- Hg3(BH4)2Te2 (space group C2): r2SCANh calculated E<sub>g</sub>^dir 3.37 eV, mass density 5.95 g/cm^3, energy relative to competing phases 90 meV per atom
- KSrLaTi<sub>2</sub>ReO<sub>9</sub> (space group P3c1, trigonal): r2SCAN+U magnetic moment per atom 0.00 μ_B/atom